Calculated properties

Compound  Case  Method  Remark  Result
gaseous BMe2(OtBu)⁺  doublet, cation of: (tert-butoxy)dimethylborane  ωB97X-D3(BJ)  -  max Hirshfeld ρ_spin on one CH₃ ligand 0.38; Hirshfeld spin density on the OtBu ligand 0.26
gaseous Ir(C2H4)2  name: bis(ethylene)iridium  PBE0-D3(BJ)//ωB97X-D3(BJ)  not checked against measurements  vertical ionization energy 7.41 eV; electron affinity E(optimized neutral) − E(optimized anion) 0.79 eV; vertical detachment energy (VDE) of the anion 1.20 eV
splitting of a free MoF₂Cl molecule into neutral MoF₂ and Cl fragments  -  B2GP-PLYP-D3(BJ)//ωB97X-D3(BJ)  not checked against measurements  bond dissociation energy (BDE) at 0 K 4.16 eV
a free-standing (010) film of 2 cation layers cut from polar orthorhombic (Pca21) ZrO2  polar axis c, in-plane lattice relaxed, with areas as cut, bare  r²SCAN+rVV10  not checked against measurements; the film left that phase as it relaxed, and what it became depends on the search  average cation Bader charge in cation layer 1 from the surface (averaged over both surfaces) 2.61 e